HSE run on trigonal Ba2GaO8Sc3 (space group P3) finished: density ρ = 3.911 g cm⁻³, average nearest-neighbor distance = 2.011 Å, a-axis length = 5.624 Å, c = 9.412 Å, average Sc-site bond length (4 nearest neighbors) = 1.956 Å
r²SCAN run on orthorhombic C2NOZr4 (space group Imma) finished: density ρ = 6.905 g cm⁻³, average nearest-neighbor distance = 2.295 Å, a-axis length = 6.558 Å, b-axis length = 9.313 Å, c = 6.598 Å
HSE06+D3 run on C7H7BrO4 (space group P-1) finished: density ρ = 1.912 g cm⁻³, average nearest-neighbor distance = 1.155 Å, a-axis length = 3.872 Å, b-axis length = 8.201 Å, c = 13.05 Å, average distance from the Br site to the atoms in its nearest-neighbour shell = 1.886 Å
r²SCAN run on tetragonal GaLu4Mg3 (space group P4/mmm) finished: density ρ = 7.186 g cm⁻³, average nearest-neighbor distance = 3.139 Å, a-axis length = 3.644 Å, c = 14.66 Å, average Lu-site bond length (14 nearest neighbors) = 3.372 Å